ScAl7N8 (scandium aluminum nitride) [Cm], interstitial Au atom (Au_i), ordered phase of the alloy by HSE06 -> shortest Au–N separation, defect charge +3 2.12 Å, shortest Au–N separation, defect charge +1 1.96 Å, shortest Au–N separation, defect charge -1 2.14 Å, shortest Au–N separation, defect charge -2 2.14 Å, shortest Au–Al separation, defect charge -3 2.19 Å